First-principles data

| compound | space group | case | functional | ΔEf [eV atom⁻¹] |
|---|---|---|---|---|
| ZrCoAs | P6_3mc | - | r2SCAN | -0.79 |
| RbLiS | P4/nmm | - | PBE | -1.20 |
| Ni5BSe2 | I4/mcm | - | PBE | -0.07 |
| Ir2CoSi | Pnma | - | r2SCAN | -0.34 |
| LaY3P4 | C2/m | - | r²SCAN+rVV10 | -1.85 |
| TlInP2Se6 | R-3 | - | r²SCAN+rVV10 | -0.33 |
| La2Pd3P4 | P-4m2 | - | r2SCAN | -1.14 |
| RbCuCoF7 | Pm | - | r²SCAN+U | -2.18 |
| K2LiAlP2 | Ibam | - | r²SCAN+rVV10 | -0.80 |
| MnNi2Al3 | P-3m1 | - | r2SCAN | -0.50 |
| ThPtAl2 | Cmcm | non-spin-polarized | r2SCAN | -0.94 |
| CrCoGe | P-62m | - | PBE | -0.08 |